Calculated properties

gas-phase dissociative electron attachment e⁻ + RuMe3 → RuMe2⁻ + CH3
functional: ωB97M-V//ωB97X-D3(BJ)
remark: not checked against measurements; a ground state's spin is unsure
thermochemical threshold at 0 K: 1.36 eV

diamond (carbon), F$_{\mathrm{C}}$ defect, charge -1, spin 1, about C3v symmetry, nucleus: C with 4 C at 1.46 to 1.55 Å, 1.46 Å from the atom with the most spin, mean of 3 alike
functional: r²SCAN on HSE06 geometries
remark: in a test radical the isotropic part was over 25% off the all-electron value
A$_{iso}$(¹³C): -10.9 MHz
anisotropic ¹³C HFC A$_{aniso}$ (A∥ = A$_{iso}$ + 2A_aniso): 0.61 MHz